Compound, Space group, Method, Result
AcAuAsH, P3m1, r²SCAN, nearest-neighbour Au–H distance 1.83 Å; nearest-neighbour Ac–H distance 2.59 Å; nearest-neighbour Au–As distance 2.63 Å
rubidium tetrachlorozincate (Rb₂ZnCl₄), Pnma, r2SCAN+rVV10, nearest-neighbour Zn–Cl distance 2.25 Å; nearest-neighbour Rb–Cl distance 3.25 Å
Ba₂Zn₃, R3̄m, r²SCAN, d_NN(Zn–Zn) 2.70 Å; nearest-neighbour Ba–Zn distance 3.46 Å
C₆H₁₄N₄O₂, C2/c, r2SCAN+rVV10, nearest-neighbour H–N distance 1.01 Å; nearest-neighbour C–H distance 1.09 Å; nearest-neighbour C–O distance 1.26 Å
Co₃Ir, I4/mmm, r²SCAN, d_NN(Co–Co) 2.57 Å; nearest-neighbour Co–Ir distance 2.57 Å
La4Cu3Ge, Pmm2, r²SCAN, d_NN(Cu–Cu) 2.54 Å; nearest-neighbour Cu–Ge distance 2.63 Å; nearest-neighbour La–Cu distance 3.05 Å
TiRhIrIn, F4̄3m, r²SCAN, nearest-neighbour Rh–In distance 2.73 Å; nearest-neighbour Ti–Ir distance 2.73 Å
Tb3Ni19B10, C2/m, r²SCAN, d_NN(B–B) 1.80 Å; nearest-neighbour Ni–B distance 2.02 Å; nearest-neighbour Tb–Ni distance 2.76 Å; nearest-neighbour Tb–B distance 2.78 Å
CoFe(PO₄)F, Cc, r2SCAN+U, nearest-neighbour P–O distance 1.53 Å; nearest-neighbour Fe–F distance 2.02 Å; nearest-neighbour Fe–O distance 2.02 Å; nearest-neighbour Co–F distance 2.06 Å; nearest-neighbour Co–O distance 2.07 Å
C₁₃H₁₀N₄, Cc, r2SCAN+rVV10, nearest-neighbour C–H distance 1.08 Å; nearest-neighbour C–N distance 1.16 Å; d_NN(N–N) 1.31 Å; d_NN(C–C) 1.38 Å
Ta₇Ir₆B₈, P6/m, r²SCAN, d_NN(B–B) 1.85 Å; nearest-neighbour Ir–B distance 2.29 Å; nearest-neighbour Ta–B distance 2.39 Å
La₄C₅, Pbam, r²SCAN, d_NN(C–C) 1.31 Å; nearest-neighbour La–C distance 2.59 Å